[HSE06, with r2SCAN's spin-orbit correction] BiSbTeSe2 [R3m]: theoretical photodiode band gap = 0.36 eV
[r²SCAN] VMnS3 [P21/m]: ΔHf = -1.04 eV/atom
[r2SCAN+rVV10] ScBiSe3 [Pnma]: net spin moment = 0.00 μ_B/atom
[r2SCAN+U] CuTi2O10P2 [P21/c] (remark: the magnetic order is undecided): maximum local magnetic moment = 0.74 μ_B, saturation magnetisation μ_0M_s = 0.07 T, FM stabilisation energy against the most favourable competing order = 0.0 meV per magnetic atom
[r²SCAN] dolomite-type MgSnB2O6: mass per unit volume = 4.51 g/cm³, energy relative to the most stable decomposition products = -22 meV per atom, cohesive energy = 5.95 eV/atom
[r²SCAN] Na2Ga7Ge [P-4m2]: V/N = 20.0 Å³ per atom
[r²SCAN] BiMg2O6P [Pnma]: optical dielectric constant = 3.31, lowest Γ-point optical vibrational wavenumber = 43 cm-1, highest zone-centre phonon wavenumber with the longitudinal-optical (LO) correction = 1149 cm-1
[r²SCAN] Rh2CaO4 [Pnma], (302) slab: specific surface energy = 1.85 J/m2